## interstitial B at the coincidence interface of NiAl(110) with N-terminated wurtzite AlN(000-1), most stable interstitial site that displaces no host atom, one solute atom per 0.93 nm², matched at 8:11 surface cells, rotated by 12.4°, AlN strained by 3.7% and -2.7%
DFT-r2SCAN results
remark: not checked against measurements; an idealized interface, with no sites tried inside the AlN
solute segregation energy from a bulk interstitial position in NiAl (negative for binding): -2.32 eV